{"compound": "In3PSb2", "space_group": "I4/mmm", "method": "revPBE", "DOS within ~0.2 eV of E_F [states/eV per atom]": 0.586}
{"compound": "VZrTiN3", "space_group": "P3m1", "method": "PBEsol", "DOS within ~0.2 eV of E_F [states/eV per atom]": 0.503}
{"compound": "rhombohedral CoFe", "space_group": "No. 166", "method": "PBEsol", "DOS within ~0.2 eV of E_F [states/eV per atom]": 1.261, "mean Fermi speed [10⁵ m/s]": 2.720, "spin polarization P close to the Fermi level [%]": -35.13, "max. atomic spin moment m_s [μB]": 2.364, "experimental value": "CoFe (Pm-3m): ordered moment 2.9 μB (for Fe, ordered alloy, neutron diffraction and magnetometer)"}
{"compound": "HfZrSe3Te", "space_group": "P3m1", "system": "-1.5% biaxial strain in the (0001) plane, other dimensions held", "method": "optB88-vdW", "DOS within ~0.2 eV of E_F [states/eV per atom]": 0.189}